Computed values

Sn₂AlY (P4/mmm) by TM => density of states within about 0.4 eV of the Fermi level 0.471 states/eV per atom
HfZrTi2N4 (P4mm) by HSE12 => density of states within about 0.4 eV of the Fermi level 0.298 states/eV per atom
ZrScBa₂O₆ (Fm3̄m), Ti at the Zr position, 1 out of 4 by r²SCAN+rVV10 (remark: doubtful) => density of states within about 0.4 eV of the Fermi level 0.543 states/eV per atom
InAu₁₂Pd₃ (P4/mmm), Zn at the Pd position (site 1 of 2), 1 out of 6 by r²SCAN+rVV10 => density of states within about 0.4 eV of the Fermi level 0.320 states/eV per atom